[PBE0-D3(BJ)//ωB97X-D3(BJ)] the gas-phase ion-pair formation e⁻ + WO2S → WOS⁺ + O⁻ + e⁻ (remark: not checked against measurements): thermochemical threshold at 0 K = 13.23 eV
[ωB97M-V//ωB97X-D3(BJ)] gas-phase dissociative electron attachment e⁻ + MoCl3(OEt) → MoCl3⁻ + OEt (remark: not checked against measurements; a structure keeps a stray imaginary mode): thermochemical threshold at 0 K = 0.68 eV
[r²SCAN] polar o-HfO2 with 50% of the cations replaced by Zr, no applied stress, one SQS realization with cell contents Hf16Zr16O64: one third of the trace of the static dielectric tensor at fixed strain = 23.6, static k value along the long a-axis at fixed strain = 20.5, εb at fixed strain (static) = 25.8, low-frequency dielectric constant along [001], the polar axis, at constant strain = 24.6
[HSE06 ΔSCF on r2SCAN+rVV10 geometries] β-Si3N4(0001) with 6.0 NH2 and 6.0 NH per nm², surface N atom (bonded to 2 H and Si, and to Ru of the adsorbate; donating an H bond to N; 0.1 Å above the adsorbate-free surface's top heavy atom) beside the adsorbed product of the step Ru(dmbd)(CO)3 → Ru(dmbd)(CO)2* + CO (dmbd = 2,3-dimethylbutadiene), coverage 0.67 per nm² (remark: its lab check passed, but had no case like this; the product may have lower forms): nitrogen 1s ionisation energy referred to the adsorbate-free surface's vacuum level after calibration against a single measured line = 402.56 eV, N 1s CLS relative to the substrate component = 2.12 eV
[r2SCAN on HSE06 geometries] zinc-blende SiGe [F-43m, No. 216], complex of the Si vacancy and a B-for-Ge substitution, an ordered alloy, charge 0, spin 1/2, about Cs symmetry, nucleus: Si with 4 Ge at 2.40 to 2.41 Å, 6.06 Å from the atom with the most spin (remark: the isotropic part lacks core polarization): ²⁹Si isotropic hf coupling (Axx + Ayy + Azz)/3 = -13.9 MHz, silicon-29 dipolar hyperfine coupling constant (A∥ − A_iso)/2 = -1.76 MHz
[r²SCAN] c-Si, substitutional K dopant (remark: may be far off, from a poor partition): Q_Bader(K), q = 0 = 0.67 e, Q_Bader(K), q = -1 = 0.65 e
[PBEsol (partly with r2SCAN force constants) + T-matrix and Boltzmann transport] 3C-SiC, O-for-C substitution, charge state +2, free-carrier scattering neglected, defect concentration 1 × 10²⁰ cm⁻³ (remark: the same calculation in r2SCAN missed its lab check on dopants that give free carriers; the defect's scattering is probably a little low): mean defect-induced phonon scattering rate at 2 THz = 0.13 ns⁻¹, mean defect-induced phonon scattering rate at 3 THz = 0.86 ns⁻¹, mean defect-induced phonon scattering rate at 4 THz = 4.2 ns⁻¹, mean defect-induced phonon scattering rate at 6 THz = 160 ns⁻¹, mean defect-induced phonon scattering rate at 8 THz = 59 ns⁻¹, mean defect-induced phonon scattering rate at 12 THz = 63 ns⁻¹
[r²SCAN] amorphous In-Zn oxide (In:Zn = 1:3), O atom (bonded to 5 Zn; to 4 Zn without the defect; 2.64 Å from the defect) at an O vacancy (charge 0; the missing O was bonded to 1 In and 3 Zn; nearest metals Zn at 1.7 Å, In at 1.9 Å, Zn at 1.9 Å, Zn at 2.2 Å and Zn at 3.0 Å) (remark: not checked against measurements; a learned potential made the glass; it may ionize in a larger cell; with the core hole its sign may differ): ΔEB(O 1s, initial state) with respect to the pristine-film O average = 0.07 eV, initial-state oxygen 1s core-electron binding energy minus that of the same atom without the defect = 0.05 eV
[ωB97M-V/SMD//B3LYP-D4] B–O bond breaking by HF2⁻(aq) in the B(OH)F-OSi(OH)3 cluster model of borosilicate glass, microsolvated by 3 extra waters, 1 mol/L etchant, associative route (remark: this method missed its lab check; the change with temperature is unreliable): Gibbs free energy barrier at 80 °C (largest rise from the reactants or any preceding minimum) = 54.6 kJ/mol, log10 of the per-bond transition state theory rate in s⁻¹ at 80 °C in 1 M etchant = 4.8
[HSE] HfZrO4 [Pc, No. 7], Mn-for-Hf substitution, spin state with total moment 3 μB for defect charge 0 and 4 μB for defect charge -1 (remark: such values missed their lab check): emission bandwidth at 0 K for electron capture by a center of charge 0 = 0.65 eV
[PBEsol (partly with r2SCAN force constants) + T-matrix and Boltzmann transport] wurtzite GaN [P63mc], interstitial Li, charge +1, no free-carrier scattering, 1e20 defects/cm³, 300 K, relaxation-time approximation (remark: the same calculation in r2SCAN missed its lab check on dopants that give free carriers; the defect's scattering is probably a little low): frequency below which phonons carry 50% of the heat = 2.3 THz, phonon MFP Λ at κ_cum/κL = 50% = 800 nm
[rev-vdW-DF2] O elimination from cyclo[CH(O)CH2CH2CHCHCH2CH2CH]* on Cu(111) to give cod* + O*, cod: 1,5-cyclooctadiene (remark: not checked against measurements): reaction energy with each species adsorbed separately = -0.02 eV
[r2SCAN+rVV10] Be/Ti co-substituted wurtzite GaN with cation-site fractions of 12.5% Be and 12.5% Ti, unstressed single-domain crystal, disorder represented by a single Ga36Be6Ti6N48 quasirandom cell: clamped-ion contribution to the piezoelectric constant e33 = -0.94 C/m2, ionic contribution to the piezoelectric coefficient e33 = 1.99 C/m2, frozen-ion elastic constant C33 = 444 GPa
[transition-state theory on rev-vdW-DF2//r2SCAN+rVV10] amorphous HfO2 with 6.7 OH per nm², reaction O-H* + Hf(NEtMe)4 → O-Hf(NEtMe)3* + HNEtMe (Hf(NEtMe)4 = tetrakis(ethylmethylamido)hafnium) at a full inhibitor layer of acetylacetone (enol) (bound by Hacac + OH* → C5H7O2* + H2O; 3.3 per nm²), less one molecule per cell,, 1.19 nm² cell, gas at 10 Pa (remark: not checked against measurements; one patch of a glass that a learned potential made; with estimated vibrations): log kb (base 10, backward reaction, s⁻¹) at 250 °C = 13.0, log10 of the reaction probability per surface collision at 250 °C = -24.6
[r2SCAN+rVV10] one Fe atom on a free-standing 1H-MoS2 sheet with an isolated Mo vacancy, at its landing site (remark: this method missed its lab check): out-of-plane distance from the center plane of the sheet = 0.00 Å
[optB88-vdW//rev-vdW-DF2] CN/ZrSi2(021) adlayer (Si-terminated substrate, axes c < a < b), in-plane cell area 0.92 nm² (remark: not checked against measurements; the surface itself rearranges; lies above a mixture of thinner and denser layers in rev-vdW-DF2): adsorbate formation energy, averaged over all adsorbates at 7.6/nm², with respect to CH4(g), NH3(g) and H2(g) = 2.23 eV, adsorbate formation energy, averaged over all adsorbates at 9.8/nm², with respect to CH4(g), NH3(g) and H2(g) = 2.30 eV
[transition-state theory on r2SCAN+rVV10] a-SiCN:H with 39 at.% H (modeled as Si36N22C28H54), reaction Si-C + H2O → Si-OH + H-C of one molecule with one Si-C bond, for one representative 1.89 Å Si–C bond, attacked Si coordinated by 3 N and 1 C, leaving C by 2 H and 2 Si, at 107°, 110° and 115° to the breaking bond (remark: not checked against measurements; the glass is a bond-switching model; no tunnelling or back reaction): log10 of the frequency factor in s⁻¹ at 900 °C, zero-point term included = 12.1
[PBEsol on r2SCAN geometries] IrAl [Pm-3m, No. 221], Sc substituting for Ir at the (110) antiphase boundary, 1/2[1-11] shift, after a sideways translation away from the ideal geometry (remark: not checked against measurements): segregation energy at the site closest to the fault plane (negative = bound) = -1.101 eV
[r2SCAN+rVV10] amorphous SiO2 surface bearing 4.1 OH groups per nm², MoOCl4 adsorbed on a full inhibitor layer of ethanol (bound by EtOH + OH* → C2H5O* + H2O; 3.4 per nm²), less one molecule per cell,, A = 1.45 nm² per cell (remark: one patch of a glass that a learned potential made; the slab has a lower form): minimum interatomic distance between Mo of the adsorbed molecule and O of the substrate surface = 2.44 Å, z-position of the precursor Mo relative to the top heavy atom of the undisturbed layer = 1.7 Å, total Bader charge of the adsorbed molecule = -0.05 e
[BEEF-vdW on rev-vdW-DF2 geometries] bare Ag(111) surface, ordered monolayer of the phosphonic acid C4H11O3P (R-PO(OH)2 → RPO3H* + ½ H2, R = butyl) (remark: not checked against measurements; a small difference, which magnifies errors): reaction energy ΔEr per molecule inserted into the monolayer (from 3.47 to 3.97 molecules/nm², negative if downhill) = -1.5 eV, reaction energy ΔEr per molecule inserted into the monolayer (from 3.97 to 4.63 molecules/nm², negative if downhill) = 0.4 eV
[HSE06//r2SCAN+rVV10] rearranged model of amorphous InGaZnO4 with OH termination in which fluorine replaces 0.9 OH groups per square nanometer, reaction OH(surface) + 1/2 F2(g) → F(surface) + 1/2 O2(g) + 1/2 H2(g), surface area of 1.16 nm² per cell (remark: not checked against measurements; one patch of a glass that a learned potential made): cumulative average reaction energy up to this coverage, starting from zero = -0.73 eV
[ωB97X-D3(BJ)] gaseous V(SH)2⁺, triplet, cation of: bis(sulfanyl)vanadium: zero-point energy EZP = 0.493 eV, lowest normal-mode frequency (harmonic) = 124 cm^-1, ω_max (harmonic) = 2696 cm^-1
[PBE0-D3(BJ)] gaseous Si(nBu)Cl3: Si-L bond length (L bound through C) = 1.846 Å, Si-L bond length (L bound through Cl) = 2.042 Å, IAO partial charge of the central Si atom = 1.16 e, Q_Bader of the central Si = 2.90 e
[transition-state theory on rev-vdW-DF2//r2SCAN+rVV10] clean (100)-oriented TiN surface, MoOCl4 adsorbed on a full inhibitor layer of butanal (bound by butanal → C4H7O* + ½ H2; 5.6 per nm²), A = 1.78 nm² per cell (remark: not checked against measurements; each molecule is taken to wait as the bound ion; the adsorbed precursor is ionized, so this holds only at about one per cell; with estimated vibrations): Ea(molecular desorption, 400 °C) in the Arrhenius rate law = 1.23 eV, log10[k_des,mol (s⁻¹)] at 250 °C = 4.7, log10[k_des,mol (s⁻¹)] at 400 °C = 7.4, log10[k_des,mol (s⁻¹)] at 550 °C = 9.0
[r²SCAN] bixbyite In2O3, Cr-for-In substitution, C2-symmetric In site, charge +1, 2 unpaired electrons: on-site spring constant k_min of chromium in the most compliant direction = 17.1 eV/Å², middle eigenvalue of the on-site force-constant matrix of Cr = 20.5 eV/Å², on-site force constant of Cr along the stiffest direction = 23.2 eV/Å²
[transition-state theory on HSE06-D3(BJ)//r2SCAN+rVV10] amorphous Ta2O5 with 4.7 OH per nm², reaction O-H* + HfCl4 → O-HfCl3* + HCl at a full inhibitor layer of ethanol (bound by EtOH + OH* → C2H5O* + H2O; 4.7 per nm²), less one molecule per cell,, 1.27 nm² cell, gas at 10 Pa (remark: not checked against measurements; one patch of a glass that a learned potential made; the slab has a lower form; with estimated vibrations): base-10 logarithm of the per-site net rate in s⁻¹ at 150 °C, assuming no competing reactions = 4.2, base-10 logarithm of the per-site net rate in s⁻¹ at 250 °C, assuming no competing reactions = 4.1, base-10 logarithm of the per-site net rate in s⁻¹ at 350 °C, assuming no competing reactions = 4.1
[LDA] wurtzite GaN with Zn on 6.25% of the cation sites and compensating vacancies on 2.08% of the N sites, 0 GPa, one Ga45Zn3N47 quasirandom supercell, spatially uniform +P to −P switching through P6_3/mmc (remark: not checked against measurements): polarization reversal barrier = 438.1 meV per formula unit, energy of the switched state referenced to the as-built state, dopants staying on the same sites = 11.2 meV per formula unit
[r²SCAN] polar orthorhombic (Pca21) Hf0.5Zr0.5O2 with Ca on 3.12% of the cation sites and compensating vacancies on 1.56% of the O sites, (001) film at -1% biaxial strain, one quasi-random Zr16Hf15CaO63 cell, single domain, axis 1 the long one and 3 along the polarization as counted from fluorite (remark: not checked against measurements): C11 = 397 GPa, C22 = 394 GPa, C33 = 403 GPa, C23 = 138 GPa, C13 = 125 GPa, C12 = 167 GPa
[rev-vdW-DF2] SiHOH* fragmentation step giving OH* + SiH* on an Ru(10-15) slab (remark: this method missed its lab check; the barrier may be far too high, as the path may not begin at the reactant's lowest pose): intrinsic activation energy of the surface step, from the adsorbed reactant = 0.71 eV
[PBEsol on r2SCAN geometries] an extra Li atom in amorphous SrTiO3, Fermi level at mid-gap (remark: not checked against measurements; a learned potential made the glass): preferred charge state = 1 e
[r2SCAN+rVV10] polar o-HfO2 with 9.38% of the cations replaced by Sr and 4.69% of the O sites left vacant as compensation, no applied stress, one SQS realization with cell contents Hf29Sr3O61 (remark: not checked against measurements; the polar phase is strongly distorted): a = 5.219 Å, b = 5.099 Å, unit-cell dimension along the c axis = 5.124 Å
[r2SCAN+rVV10] bare TiSi2(001) in the C54 phase, reaction Ru(EtCp)(NC4H4) → Ru(EtCp)* + NC4H4* (Ru(EtCp)(NC4H4) = (ethylcyclopentadienyl)(pyrrolyl)ruthenium), A = 1.57 nm² per cell (remark: this method missed its lab check on barriers; a higher saddle may lie on the way; the adsorbed molecule has a nearly broken bond; the slab has a lower form): activation barrier relative to the adsorbed state = 0.55 eV